## Tl4ThTe4 in C2/m
r2SCAN+rVV10 results
Th–Te nearest-neighbor distance: 3.10 Å
Tl–Te nearest-neighbor distance: 3.18 Å

## ScNbCo2Bi2 in Pmn21
DFT-r2SCAN results
Nb–Co nearest-neighbor distance: 2.41 Å
Co–Bi nearest-neighbor distance: 2.58 Å
Sc–Co nearest-neighbor distance: 2.67 Å

## Sr2Mg in P4/mmm
DFT-r2SCAN results
Sr–Mg nearest-neighbor distance: 3.63 Å
minimum Sr–Sr interatomic distance: 4.14 Å

## SiAsH in Pm
r2SCAN+rVV10 results
Si–H nearest-neighbor distance: 1.49 Å
Si–As nearest-neighbor distance: 2.37 Å

## CoTa8Se8 in Pnma
DFT-r2SCAN results
Co–Ta nearest-neighbor distance: 2.45 Å
Ta–Se nearest-neighbor distance: 2.57 Å

## Sc2Pd8Si in Immm
DFT-r2SCAN results
Pd–Si nearest-neighbor distance: 2.33 Å
Sc–Pd nearest-neighbor distance: 2.74 Å
minimum Pd–Pd interatomic distance: 2.77 Å

## BaAl4As2O12 in I4/m
DFT-r2SCAN results
As–O nearest-neighbor distance: 1.80 Å
Al–O nearest-neighbor distance: 1.86 Å
Ba–O nearest-neighbor distance: 2.68 Å

## Mg3Pd2Au3 in Pmmm
DFT-r2SCAN results
Mg–Pd nearest-neighbor distance: 2.77 Å
Mg–Au nearest-neighbor distance: 2.78 Å
minimum Au–Au interatomic distance: 2.87 Å

## La4MgAl2 in R-3m
DFT-r2SCAN results
La–Al nearest-neighbor distance: 3.17 Å
La–Mg nearest-neighbor distance: 3.39 Å

## Ni8Si2P in Immm
DFT-r2SCAN results
Ni–Si nearest-neighbor distance: 2.28 Å
Ni–P nearest-neighbor distance: 2.30 Å

## Ca3SiO5 in Cm
DFT-r2SCAN results
Si–O nearest-neighbor distance: 1.62 Å
Ca–O nearest-neighbor distance: 2.23 Å

## C21H16N2O in Cc
r2SCAN+rVV10 results
H–N nearest-neighbor distance: 1.02 Å
C–H nearest-neighbor distance: 1.08 Å
C–O nearest-neighbor distance: 1.24 Å
minimum C–C interatomic distance: 1.36 Å

## CaYCuTe3 in P21/m
r2SCAN+rVV10 results
Cu–Te nearest-neighbor distance: 2.67 Å
Y–Te nearest-neighbor distance: 3.01 Å
Ca–Te nearest-neighbor distance: 3.17 Å

## MnFe3Pd12 in P4/mmm
DFT-r2SCAN results
Fe–Pd nearest-neighbor distance: 2.69 Å
minimum Pd–Pd interatomic distance: 2.72 Å
Mn–Pd nearest-neighbor distance: 2.74 Å

## RhPt3 in Pmmm
DFT-r2SCAN results
minimum Pt–Pt interatomic distance: 2.72 Å
Rh–Pt nearest-neighbor distance: 2.76 Å

## Mg2Pt5Au in Pbam
DFT-r2SCAN results
Mg–Pt nearest-neighbor distance: 2.75 Å
minimum Pt–Pt interatomic distance: 2.78 Å
Pt–Au nearest-neighbor distance: 2.79 Å

## TiGe2F8 in C2/m
r2SCAN+U+rVV10 results
Ge–F nearest-neighbor distance: 1.84 Å
Ti–F nearest-neighbor distance: 1.87 Å

## WSi in P213
DFT-r2SCAN results
W–Si nearest-neighbor distance: 2.43 Å

## ZrTi5Ru6 in Immm
DFT-r2SCAN results
Ti–Ru nearest-neighbor distance: 2.61 Å
Zr–Ru nearest-neighbor distance: 2.71 Å

## Sr3GaN3 in R3m
DFT-r2SCAN results
Ga–N nearest-neighbor distance: 1.91 Å
Sr–N nearest-neighbor distance: 2.49 Å

## AgPuBr6 in C2/m
r2SCAN+rVV10 results
Ag–Br nearest-neighbor distance: 2.65 Å
Pu–Br nearest-neighbor distance: 2.69 Å

## Zn3SbI3 in Pm
r2SCAN+rVV10 results
Zn–Sb nearest-neighbor distance: 2.54 Å
Zn–I nearest-neighbor distance: 2.62 Å

## MgHgSn2As4 in I-4
r2SCAN+rVV10 results
Mg–As nearest-neighbor distance: 2.60 Å
Sn–As nearest-neighbor distance: 2.61 Å
Hg–As nearest-neighbor distance: 2.65 Å

## Ca2LaNi4Ga2 in C2/m
DFT-r2SCAN results
Ni–Ga nearest-neighbor distance: 2.42 Å
La–Ni nearest-neighbor distance: 2.83 Å
Ca–Ni nearest-neighbor distance: 2.92 Å